Simulation summary

crystal  case  functional  remark  result
wurtzite GaN doped with 25% Sc on the cation sites  (0001) film at +1% biaxial strain, one quasi-random Ga36Sc12N48 cell, single domain  LDA  the same calculation in r2SCAN+rVV10 missed its lab check  effective thin-film piezoelectric coefficient d$_{33}$,f (substrate-clamped, along the surface normal) 7.66 pm/V
bare TiN(100) surface  reaction Ru(dmbd)(CO)3 → Ru(dmbd)(CO)2* + CO* (Ru(dmbd)(CO)3 = tricarbonyl(2,3-dimethylbutadiene)ruthenium) at a full inhibitor layer of acetylacetone (enol) (bound by Hacac → C5H7O2* + ½ H2; 3.4 per nm²), less one molecule per cell,, 1.78 nm² cell, gas at 10 Pa  transition-state theory on optB88-vdW//r2SCAN+rVV10  not checked against measurements; with estimated vibrations  log10(k$_{rev}$/s⁻¹) at 250 °C 3.8
the gas-phase oxidative addition RuCl2(CO)2 + Si2H6 → Ru(SiH3)2Cl2(CO)2  -  r2SCAN-D4//ωB97X-D3(BJ)  the same calculation in ωB97M-V missed its lab check on transition metals' reaction enthalpies; a species has a lower, rearranged form; the path may end in a higher isomer of the product; a species is a high-lying triplet, not what would really form  ΔH$_{rxn}$ at 298 K 29.5 kJ mol⁻¹
vacancy-compensated Mg-doped Pca2₁ ZrO$_2$, Mg on 3.12% of cation sites and vacancies on 1.56% of O sites  (001) film at -1% biaxial strain, one quasi-random Zr31MgO63 cell, uniform polarization reversal through the tetragonal structure  LDA  not checked against measurements  ferroelectric switching barrier 26.5 meV per formula unit; end-point energy difference of the switching path (final minus initial) at fixed dopant arrangement 8.0 meV per formula unit; ½ΔP on switching, c-axis component 54.2 μC/cm2